Q: What does harmonic transition-state theory on RPBE//rev-vdW-DF2 give for the reaction CH$_3$CH(CH$_3$)OH* → CH$_3$CH(CH$_2$)OH* + H* on Ru(0001) precovered with 1.3 COD per nm² (1.59 nm² cell, cod: 1,5-cyclooctadiene) (remark: any barrier to entering the layer is left out; may be too fast, as any rise to the separated fragments isn't counted)?
A: The log10 of the probability of reaction per impinging gas molecule at 300 °C, provided the layer does not block it is -15.1.

Q: What does HSE06 ΔSCF give for an Al atom (bonded to 3 N at 1.87 to 1.89 Å and 1 S at 2.24 Å; bonded to the added S; 1.7 Å into the Al0.25Ga0.75N from the interface at the N face (000-1) of Al0.25Ga0.75N) at an N dangling bond (backed by two Ga and one Al) with S in place of the N (charge 0; 0.6 Å into the Al0.25Ga0.75N from the interface at the N face (000-1) of Al0.25Ga0.75N) in a stack of Al2O3 on Al0.25Ga0.75N(0001) (remark: atoms' shifts narrowly missed their lab check; one small model of the interface; the glass has partly ordered; the frozen core made Al's shifts 12% off in test molecules)?
A: The E$_B$(Al 2p) − ⟨E$_B$⟩(Al 2p inside defect-free Al$_{0.25}$Ga$_{0.75}$N) is 0.21 eV.

Q: What does PBEsol give for the band of the Si-O stretch of O bonded to Ru and Si (one mode per cell) at the reacting site before the step O-Ru(EtCp)* + N2H4 → O-Ru(NHNH2)* + EtCpH (earlier: Ru(EtCp)(dmpd) binds at O-H and loses dmpd as Hdmpd; dmpd = 2,4-dimethylpentadienyl) on α-cristobalite SiO$_2$(101) surface with 4.9 single silanol groups per nm² (lateral cell size 1.6 nm²) (remark: such values missed their lab check in r2SCAN+rVV10; another conformer than in r2SCAN+rVV10)?
A: The band position (harmonic approximation) is 991 cm-1.

Q: What does harmonic transition-state theory on r2SCAN+rVV10//rev-vdW-DF2 give for CoCl$_2$* dissociation to CoCl* and Cl* on the Al/Co-terminated CoAl(110) surface at a preadsorbed CH$_3$ coverage of 6.6 nm⁻² (simulation cell of 0.91 nm² in the surface plane) (remark: the same calculation in rev-vdW-DF2 missed its lab check on clean surfaces' barriers; the energy of spin polarization is rev-vdW-DF2's; the slab's lower magnetic state isn't used; may be off by tenths of an eV, from the treatment of spin)?
A: The log10(k$_{rev}$/s⁻¹) at 300 °C, per site at unit coverages is 4.8.

Q: What does r2SCAN+rVV10 give for one Pb atom on free-standing monolayer 1T-ZrS2 with one S vacancy in the upper face (at the transition state for passing through)?
A: The vertical displacement from the sheet midplane, upward positive is -2.11 Å, the q$_{Bader}$(Pb) is 0.47 e, the local magnetic moment on the Pb atom from Hirshfeld partitioning is 0.00 μ_B, the net magnetic moment (spin) is 2 μ_B, the shortest Pb-S distance is 2.74 Å and the shortest Pb-Zr distance is 3.18 Å.

Task: estimate the HSE06 result for P on Si's site next to a vacancy of O in ZrSiO4 (I41/amd) (charge 0, spin 1/2, about Cs symmetry, nucleus: Si with 4 O at 1.63 Å, 3.62 Å from the atom with the most spin) (remark: the isotropic part lacks core polarization).
Answer: A$_{iso}$(²⁹Si) -28.9 MHz and A$_{dip}$(²⁹Si) (A∥ = A$_{iso}$ + 2A_dip) -0.86 MHz

Q: What does r2SCAN give for C on Al's site next to Zr on Al's site in α-Al2O3 (R-3c) (charge +2, atom: Zr with 6 O at 2.03 to 2.07 Å, part of the defect)?
A: The ground-state q$_{Bader}$(Zr) is 2.66 e.

Q: What does HSE06 on r2SCAN+rVV10 geometries give for polar orthorhombic (Pca21) Hf0.5Zr0.5O2 with Tm on 12.5% of the cation sites and compensating vacancies on 3.12% of the O sites (stress-free, one quasi-random Hf14Zr14Tm4O62 cell, uniform polarization reversal with the polar and spacer layers swapping roles) (remark: not checked against measurements)?
A: The transition-state energy for polarization switching, relative to the initial polar state is 38.0 meV per formula unit.

Q: What does HSE06 give for N substituting for O near the interface of Al$_2$O$_3$ on GaN(0001) (in a-Al$_2$O$_3$, 0.8 Å from interface 1 with the Ga face (0001) of GaN, bonded to 2 Al and 1 Ga) (remark: one site in one model; this method missed its lab check)?
A: The A$_{iso}$(14N) of the atom with the highest spin population, q = 0 is 29.1 MHz.

Task: estimate the RPBE ΔSCF on r2SCAN+rVV10 geometries result for a surface Co atom (bonded to 9 Co, and to C and Co of the adsorbate; level with the adsorbate-free surface's top heavy atom; one of 3 alike) beside the adsorbed product of the step CCTBA → CO* + C11H10Co2O5* (CCTBA dissociates at its Co-C bond) on pristine Co(0001) (adsorbate coverage of 1.19 per nm²) (remark: its lab check passed, but had no case like this; its calibration, in a metal, may not carry over; the product may have lower forms; about the mean of a spin-split line).
Answer: BE(Co 2p3/2) relative to the Fermi edge with single-line experimental calibration 778.28 eV

Q: What does CCSD(T)//ωB97X-D3(BJ) give for the gas-phase conversion of BCl(OH)$_2$ to B(OH)$_3$ via protonolysis by H$_2$O with release of HCl?
A: The ΔH$_r$(T = 298 K) is -43.8 kJ/mol.

Task: estimate the HSE06 (relaxed in HSE06) result for F_O in amorphous In-Ga-Zn-O (In:Ga:Zn = 1:3:2) (E$_F$ at the CBM, chemical potentials referenced to ½F$_2$ and ½O$_2$) (remark: a learned potential made the glass; not checked against measurements).
Answer: standard deviation of the formation energy over sites, charge state +1 0.37 eV

Task: estimate the r2SCAN result for the beryllium–phosphorus complex (Be$_{\mathrm{In}}$–P$_{\mathrm{In}}$) in indium(III) phosphide (charge -1, atom: P with 3 In at 2.49 to 2.51 Å and 1 P at 2.85 Å, 2.9 Å from the defect).
Answer: ground-state q$_{Bader}$(P) -0.74 e and change in P Bader charge relative to the perfect crystal 0.08 e

Q: What does HSE06 give for the nitrogen–silicon complex (N$_{\mathrm{O}}$–Si$_{\mathrm{Hf}}$) in HZO (Pc, no. 7) (polar orthorhombic phase, Hf and Zr in alternate (001) planes, charge 0, spin 1/2, on the O site with 2 Hf and 1 Zr at a mean 2.11 Å, about C1 symmetry, nucleus: O with 2 Zr at 2.11 to 2.34 Å and 2 Hf at 2.15 to 2.22 Å, 2.9 Å from the atom with the most spin) (remark: this charge is never the stable one)?
A: The net p-electron spin within the atom's projector augmented-wave sphere is 0.013 electrons.

Q: What does HSE06 ΔSCF on r2SCAN geometries give for a Ga atom (neighbours O at 1.84, 1.89, 1.96 and 2.04 Å; H at 1.69 Å; nearest metal In at 3.15 Å; 1.69 Å from the defect) at interstitial H (charge -1; as H on metal; nearest metals Ga at 1.7 Å, In at 2.0 Å, Ga at 2.6 Å, In at 3.6 Å and Ga at 3.7 Å) in amorphous In-Ga oxide (In:Ga = 3:1) (remark: not checked against measurements; a learned potential made the glass; usually not the lowest form at this charge; without the cell's charged background, about 0.2 eV higher per unit of positive charge)?
A: The Ga 2p core-level binding energy shift relative to the Ga average in the defect-free film is -0.37 eV.

Task: estimate the r2SCAN result for S substitution for Al at the Al-terminated θ-CuAl$_2$(001) ∥ N-terminated WC-type TaN(0001) CSL interface (substitutional solute on the Al sublattice at 2.3 Å from the interfacial plane, 1.08 nm² per solute, 3:15 supercell matching, rotation 15°, in-plane strain in TaN of 0.1% and -3.7%) (remark: not checked against measurements; an idealized interface, with no sites tried inside the TaN).
Answer: energy of the segregated solute minus that of the solute on a substitutional site in bulk CuAl$_2$ -0.75 eV